{"compound": "ScIn2N3", "space_group": "P3m1", "method": "r2SCAN", "E_form [eV atom⁻¹]": -0.7}
{"compound": "(112) SrCo5P3 surface", "space_group": "Cmcm", "method": "r2SCAN", "surface energy γ [J m⁻²]": 1.6}
{"compound": "Sr4CuO5", "space_group": "P2/m", "method": "r2SCAN", "mean atomic volume [Å³/atom]": 16}
{"compound": "TaW2Ge", "space_group": "P4/mmm", "method": "r2SCAN", "mean atomic volume [Å³/atom]": 16}
{"compound": "aluminum orthoborate (AlBO3)", "space_group": "C2/c", "method": "HSE06", "calculated minimum direct energy gap [eV]": 8.83}
{"compound": "Ca4Mg3FeSi8O24", "space_group": "P1", "method": "r2SCAN+U", "bulk modulus K [GPa]": 115}
{"compound": "Ba3NiTe4", "space_group": "P-6m2", "method": "r2SCAN", "max. atomic moment [μB]": 1.00, "saturation magnetization [T]": 0.00, "min(E_non-FM) − EFM [meV per magnetic atom]": -17}
{"compound": "Sr2LaAlO5", "space_group": "Fmmm", "method": "r2SCAN", "total magnetic moment per atom [μ_B/atom]": 0.0}
{"compound": "YMoO4", "space_group": "P-1", "method": "r2SCAN", "crystal density [g/cm^3]": 5.26, "E_coh per atom [eV atom⁻¹]": 6.38}
{"compound": "Sn3O5Te", "space_group": "P-1", "method": "r2SCAN+rVV10", "total magnetic moment per atom [μ_B/atom]": 0.0}
{"compound": "LaHfSbO5", "space_group": "P4_2mc", "system": "no spin", "method": "r2SCAN+rVV10", "mean atomic volume [Å³/atom]": 15}
{"compound": "NiTh4N4", "space_group": "P4/nmm", "method": "r2SCAN", "E_form [eV atom⁻¹]": -1.5}